Calculated properties

HSE06 hybrid DFT run on zinc-blende GaSb (F-43m), Nb on Ga's site finished: shortest Nb–Sb bond length, q = 0 = 2.70 angstrom, magnitude of the Nb displacement from its lattice site for defect charge 0 = 0.12 angstrom
HSE06 hybrid DFT run on rutile tin(IV) oxide, migration of the nitrogen interstitial, path: the lowest for long-range travel along one line, charge +1 (remark: a change of spin could lower the barrier; a rival form or path lies close; the supercell may bias an open shell's anisotropy; not checked against measurements) finished: lowest eigenvalue of the saddle-point elastic dipole tensor relative to the orientation-averaged ground state (positive for lattice expansion) = -8.7 eV, ΔP_2 (ΔP_1 ≤ ΔP_2 ≤ ΔP_3), principal values of the saddle-point elastic dipole minus the orientation-averaged ground-state dipole, positive = expansive = -7.6 eV, largest principal value of the saddle-point elastic dipole tensor relative to the orientationally averaged ground-state dipole tensor (positive for lattice expansion) = 1.4 eV